First-principles data

When carbon on the nitrogen site (C_{N}) in Ca2BeN2 (No. 139) (1 out of 10) is calculated with SCAN+rVV10, the total spin magnetic moment of the cell is 1 Bohr magnetons and the largest local spin magnetic moment μ_spin is 0.324 Bohr magnetons.

When a neutral Ga vacancy in Co2Ga2Sn (P-3m1) (30-atom cell) is calculated with HSE06 (remark: doubtful), the total spin magnetic moment of the cell is 14.13 Bohr magnetons and the largest local spin magnetic moment μ_spin is 1.642 Bohr magnetons.